{"formula": "GaHf4C2Se", "sg": "P-6m2, #187", "xc": "SG4", "density of states within about 0.4 eV of the Fermi level [states/eV per atom]": 0.250}
{"formula": "Sr2BaNa3AsSb2", "sg": "Amm2, #38", "xc": "PBEsol+D3(BJ)", "remark": "doubtful: it includes the strain energy of another functional's geometry", "energy of mixing from Na3Ba3AsSb2 and Na3Sr3AsSb2 in the P-62m structure [meV/atom]": 1.259}
{"formula": "AlCu4Hf", "sg": "F-43m, #216", "case": "Au at the Cu position (AuCu), site fraction 1/16", "xc": "SCAN", "remark": "doubtful: it includes the strain energy of another functional's geometry", "substitution energy [eV]": -0.27}
{"formula": "β-Nb2C", "sg": "P-31m, #162", "case": "Ti at the Nb position (TiNb), site fraction 1/18", "xc": "HSE", "substitution energy [eV]": 0.04}
{"formula": "Mo4VSi3", "sg": "I4/mcm, #140", "case": "(101) surface, t_film = 6.4 Å", "xc": "r²SCAN", "density of states within about 0.2 eV of the Fermi level [states/eV per atom]": 0.743}
{"formula": "Ba2TiO4", "sg": "P21/c", "case": "Na substituting for Ba (6-fold site), 1 in 8", "xc": "GGA-PBEsol", "net spin moment of the cell [μB]": 1, "largest spin moment on one atom [μB]": 0.429}
{"formula": "SnPbTe2", "sg": "Amm2, #38", "case": "2D form, 1-layer", "xc": "HSE06@PBE", "remark": "doubtful", "electron affinity [eV]": 3.05}
{"formula": "IrCaP", "case": "slab model of the (100) surface, thickness: approx. 8 Å, indexing: ordered cell, substitution: Ba for outermost Ca", "xc": "r²SCAN", "net magnetic moment [μB per atom]": 0.04}
{"formula": "Zn2Ag2Sr", "sg": "P4/nmm, #129", "xc": "r²SCAN", "lattice constant a [Å]": 4.519, "lattice constant c [Å]": 10.62, "density [g/cm³]": 6.644, "mean distance to the nearest neighbour [Å]": 2.782, "shortest distance between two atoms [Å]": 2.596}
{"formula": "Fe2NbTi3", "sg": "P4/mmm, #123", "xc": "GGA-PBEsol", "elastic constant C33 [GPa]": 247.3, "elastic constant C44 [GPa]": 72.34, "Poisson's ratio (Hill average)": 0.332, "longitudinal speed of sound in a polycrystal [km/s]": 6.282, "transverse speed of sound in a polycrystal [km/s]": 3.151, "elastic Debye temperature [K]": 437.1}
{"formula": "NbZr2HfN4", "sg": "P4/mmm, #123", "case": "(110) surface, t_film = 4.5 Å", "xc": "GGA-PBEsol", "density of states within about 0.2 eV of the Fermi level [states/eV per atom]": 0.542}
{"formula": "V2AlC", "sg": "R3m", "case": "(11-20) surface, 4.3 Å film", "experiment": "bulk V2AlC (MAX phase, P63/mmc): band gap = 0 eV (a metal, no gap)", "xc": "HSE", "theoretical band gap [eV]": 0.00}